Calculated properties

We ran DFT-PBEsol on AuLuS₃Sn (Cmcm) and found that its volume is 22.8 A^3/atom. We ran DFT-PBEsol on TeS (P63/mmc) and found that its DOS near EF (about ±0.2 eV) is 0.584 states/eV per atom, its ⟨vF⟩ is 7.763 10⁵ m/s and its energy difference ΔE with respect to the P1 phase is 224.8 meV/atom. We ran DFT-HSE06 on C₂Co₅Ga (Immm) (-0.5% biaxial strain in the (001) plane) and found that its magnetic moment per atom is 0.23 μB per atom. We ran DFT-r2SCAN on BiCaO₆RaSc (F4̄3m) (remark: doubtful) and found that its mh* (harmonic average over directions) is 1.250 mₑ. We ran DFT-r2SCAN on Au2GaAsSe4 (I-4) and found that its heat of formation is -0.09 eV per atom. When Ge₂NiPdPt₂ (P3m1) (at 3 GPa) is calculated with DFT-r2SCAN, the volume is 14.8 A^3/atom. We ran MACE-MPA-0 (machine-learned potential) on LaNi₂Ru₃ (P6/mmm) and found that its softest optical mode frequency at q = 0 (negative if unstable) is -52.05 1/cm. We ran SevenNet-0+D3(BJ) (machine-learned potential) on F₄La₂SrTe₂ (I4/mmm) and found that its c44 is 25.98 GPa, its VRH Poisson's ratio is 0.304, its longitudinal wave velocity of the polycrystalline aggregate is 3.989 km s⁻¹, its aggregate shear-wave velocity VS is 2.118 km s⁻¹ and its Debye temperature from elastic constants is 255.5 K. When C15 EuRh₂ (-3.6% biaxial strain in the (001) plane) is calculated with MACE-MPA-0 (machine-learned potential), the strain energy per atom is 26.93 meV/atom and the average in-plane normal stress (+ tensile, − compressive) is -6.784 GPa. When RhTi₂ (I4/mmm) is calculated with vdW-DF3-opt2, the computed band gap is 0.00 eV. In experiments on RhTi2 (phase not stated), the band gap is 0 eV (a metal, no gap). We ran SCAN+rVV10 on PuB12 (Fm-3m) and found that its computed band gap is 0.00 eV. When ordered CuIn₀.₅Ga₀.₅Se₂ (I4̄) is calculated with PET-OMAD-S (machine-learned potential), the incompressibility is 24 GPa. When Nb2WHfO8 (Cmmm) is calculated with DFT-r2SCAN, the D_calc is 7.874 g/cm³, the ⟨dNN⟩ is 2.002 Å, the unit-cell edge length a is 6.953 Å, the b lattice parameter is 6.976 Å, the unit cell dimension c is 5.880 Å and the average of the 6 shortest interatomic distances from the Hf site is 2.127 Å. We ran DFT-PBEsol on CrCs₂F₆K (Fm3̄m) and found that its E_Hill is 46.96 GPa, its c11 is 77.60 GPa, its c12 is 20.43 GPa and its largest atomic spin magnetic moment is 2.695 μ_B. When CrN₂W₂Zr (P4mm) is calculated with DFT-PBEsol, the computed band gap is 0.00 eV. We ran DFT-r2SCAN on Hg₂RbScTe₄ (I222) and found that its D_calc is 5.408 g/cm³, its ⟨dNN⟩ is 2.841 Å, its unit-cell edge length a is 7.340 Å, its b lattice parameter is 9.093 Å, its unit cell dimension c is 9.588 Å and its average of the 4 shortest interatomic distances from the Sc site is 2.817 Å. We ran TM on Al₂SSe₂ (P3̄m1) and found that its electron effective mass is 0.33 mₑ. When B₂GeMgO₆ (R3̄) (+1.5% shear strain between [1-100] and [0001]) is calculated with GW (G0W0@r2SCAN), the computed band gap is 7.64 eV. We ran B1WC on HgMg₅S₄Se₂ (P3m1) (-4.5% biaxial strain in the (11-20) plane, other dimensions held) and found that its computed minimum direct energy gap is 2.351 eV and its median energy of optical transitions is 7.742 eV. We ran DFT-r2SCAN on Mn₃Pt₅ (P4/mmm) (remark: not the ground state) and found that its D_calc is 15.75 g/cm³, its ⟨dNN⟩ is 2.691 Å, its unit-cell edge length a is 2.841 Å, its unit cell dimension c is 14.90 Å and its average of the 12 shortest interatomic distances from the Mn site is 2.746 Å. We ran DFT-r2SCAN on Cd₂Pd₃Sc (P4/mmm) (on the lattice of Mg2ScPd3) and found that its DOS near EF (about ±0.2 eV) is 0.389 states/eV per atom, its G_Hill is 25.56 GPa, its E_Hill is 72.63 GPa, its c11 is 169.7 GPa, its c12 is 149.1 GPa and its c13 is 154.8 GPa. We ran SevenNet-0 (machine-learned potential) on C₄Hf₂SiZr (P3m1) (P3m1 order with 10% unlike pairs) and found that its volume is 14.5 A^3/atom. When Sn₂W (Fddd) (on the lattice of CrSn2) is calculated with DFT-PBEsol, the DOS near EF (about ±0.4 eV) is 0.407 states/eV per atom. When CoNi₇ (R3̄m) is calculated with SevenNet-0 (machine-learned potential), the volume is 10.9 A^3/atom.